Simulation summary

Calculations on the Rh$_3$Cu/Ir(111) slab strained by +1.5% and held at 180 °C with RPBE harmonic vibrations yield a ν_C–O (on-top CO) of 2014 cm⁻¹.